Calculated properties

With HSE06 ΔSCF on r²SCAN+rVV10 geometries, we obtain for a surface O atom (bonded to H and Si, and to Mn of the adsorbate; level with the adsorbate-free surface's top heavy atom) beside the adsorbed product of the step O-Mn(EtCp)* + H2S → O-Mn(SH)* + EtCpH (earlier: Mn(EtCp)2 binds at O-H and loses EtCp as EtCpH) on (101) face of alpha-cristobalite SiO2 carrying 4.9 hydroxyls per square nanometre as single silanols (adsorbate coverage of 0.61 per nm²) (remark: its lab check passed, but had no case like this; the product may have lower forms) an O 1s BE (vs. E_vac of the adsorbate-free surface, one-point calibration to experiment) of 539.12 eV and a XPS chemical shift of O 1s from the substrate component of 1.17 eV.

With r²SCAN+rVV10, we obtain for a gain peak (mostly the C-H stretch of CH bonded to two C and Ru) in the infrared difference spectrum (after less before, reacting groups only, field normal to the surface, 20 cm-1 line width) of the step O-H* + RuCp2 → O-Ru(C5H5)* + CpH on hydroxylated (-111) face of monoclinic-phase HfO2 with singly coordinated OH at 2.3 nm⁻² and bridging OH at 2.3 nm⁻² (cell area 1.3 nm²) (remark: not checked against measurements; the product may have lower forms) an IR intensity gained per cell (single-line equivalent at equal height) of 1.5 km/mol.